Task: estimate the r2SCAN result for a free-standing 0.79 nm diameter [100] nanowire of Ta (Im-3m) (9 atoms per repeat) (remark: magnetic here, unlike the bulk, perhaps spuriously).
Answer: mean change in bond length on relaxing from the ideal cut -3.3 % and largest distance between nuclei across the wire 6.1 Å

Q: What does HSE06 ΔSCF on r2SCAN geometries give for the Ga–H complex (Ga_Al–Hᵢ) in alpha-Al₂O₃ (charge +1, atom: Al with 6 O at 1.78 to 2.17 Å, 2.1 Å from the defect) (remark: such values missed their lab check, which had only other elements)?
A: The core-level Al 2p binding-energy shift (relative to the perfect crystal) is 0.68 eV.

Task: estimate the one-shot HSE06 on r2SCAN+rVV10 orbitals and geometries result for a freestanding (110)-oriented tetragonal Hf₀.₅Zr₀.₅O₂ (P42/nmc) thin film with a thickness of 6 cation layers (orientation referred to a 3.6 Å × 3.6 Å × 5.2 Å cell, cation planes alternately Hf and Zr, 1 surface O per 26 Å² on each face replaced with 2 F apiece) (remark: not checked against measurements).
Answer: energy of the crystal that it was cut from relative to the bulk monoclinic (P21/c) phase 125.9 meV per cation

Task: estimate the rev-vdW-DF2//r2SCAN+rVV10 result for Hf(NEtMe)4 adsorbed on α-cristobalite SiO2(101) with 4.9 single silanols per nm² (coverage 0.61 per nm², reacted: HfC12H34N4 (with H2 from the surface, on O)) (remark: the same calculation in r2SCAN+rVV10 missed its lab check; other products may be lower).
Answer: reactive adsorption energy from the gas (negative if exothermic) -2.73 eV

Q: What does r2SCAN give for an In atom (bonded to 4 O and 1 H; to 5 O without the defect; 2.07 Å from the defect) at an O vacancy holding two H (charge 0; as two H on metals; the missing O was bonded to 2 In, 1 Ga and 1 Zn; nearest metals Zn at 2.0 Å, Ga at 2.4 Å, In at 2.5 Å, In at 2.5 Å and Ga at 3.3 Å) in amorphous InGaZnO₄ with a low mass density of 4.75 g cm⁻³ (remark: not checked against measurements; a learned potential made the glass; with the core hole its sign may differ)?
A: The initial-state In 1s binding-energy shift (relative to its element's mean in the defect-free film) is 0.19 eV and the initial-state In 1s binding-energy shift (relative to the same atom without the defect) is 0.21 eV.

Q: What does r2SCAN on HSE06 geometries give for Li on Ga's site in wurtzite GaN (P63mc) (charge +1, spin 3/2, about Cs symmetry, nucleus: Ga with 4 N at 1.93 to 1.95 Å, 1.95 Å from the atom with the most spin) (remark: a lower, rearranged state exists; the ground state is unsure)?
A: The quadrupole coupling eQVzz/h of ⁶⁹Ga is 12.0 MHz and the net spin on the atom (in its Voronoi cell) is -0.006 electrons.

Task: estimate the r2SCAN+rVV10 result for a freestanding (100)-oriented tetragonal HfO₂ (P42/nmc) thin film with a thickness of 8 cation layers (indexed with a = 3.6 Å, b = 3.6 Å, c = 5.2 Å, coverage of 2 H₂O per 37 Å² on each surface) (remark: not checked against measurements).
Answer: change from the bulk in the spacing between cation layers 1 and 2 (counted from the surface, mean of both faces) -16.9 %, change from the bulk in the spacing between cation layers 2 and 3 (counted from the surface, mean of both faces) 11.9 %, change from the bulk in the spacing between cation layers 3 and 4 (counted from the surface, mean of both faces) -6.3 % and change from the bulk in the spacing between cation layers 4 and 5 (counted from the surface, mean of both faces) 5.7 %

Q: What does LAK + Landauer transport give for substitutional Cu on Al sites at the Σ3 (111)[11̄0] STGB in CsCl-structured RuAl (solute coverage of 6.49 nm⁻²) (remark: the same calculation in r2SCAN missed its lab check on pure metals' clean boundaries; may not be converged)?
A: The specific resistance added to the clean boundary's is -0.46 fΩ m², the specific resistance is 1.06 fΩ m², the mean electron reflection probability is 59.6 % and the Landauer conductance per area is 0.5602 ×10¹⁵ S/m².